DFT results

α-quartz SiO2 (space group #154), substitutional phosphorus on the silicon site, using elemental reference phases for the atomic chemical potentials by rev-vdW-DF2 with HSE06 band edges (remark: not checked against measurements) => formation energy with Fermi level in mid gap 2.89 eV, most stable charge with Fermi level in mid gap 1 e